DFT results

bare Si(100), with buckled dimers (p(2×2)), surface Si atom (bonded to 3 Si, and to O of the adsorbate; 0.5 Å below the adsorbate-free surface's top heavy atom) beside intact adsorbed Cr(CO)6, coverage 0.85 per nm²
functional: PBEsol ΔSCF on r²SCAN+rVV10 geometries
remark: its lab check passed, but had no case like this
core-level Si 2p3/2 binding energy (from the vacuum level of the adsorbate-free surface, calibrated to one measured line): 104.94 eV
core-level Si 2p3/2 binding-energy shift (relative to the substrate's own line): 0.60 eV

amorphous SiO2 with 4.1 OH groups/nm², surface Si atom (bonded to 3 O, and to O of the adsorbate; 3.5 Å below the adsorbate-free surface's top heavy atom) beside reacted HCHO (inserted into a surface Si-O bond), θ = 0.69 nm⁻²
functional: r²SCAN ΔSCF on r²SCAN+rVV10 geometries
remark: its lab check passed, but had no case like this; one small patch, and a learned potential made the glass; the surface is metastable, as it has a lower form; other products may be lower
core-level Si 2p3/2 binding energy (from the vacuum level of the adsorbate-free surface, calibrated to one measured line): 108.82 eV
core-level Si 2p3/2 binding-energy shift (relative to the substrate's own line): -0.04 eV
initial-state part of the Si 2p3/2 shift (relative to the substrate's own line): -0.11 eV
final-state (screening) part of the Si 2p3/2 shift (relative to the substrate's own line): 0.07 eV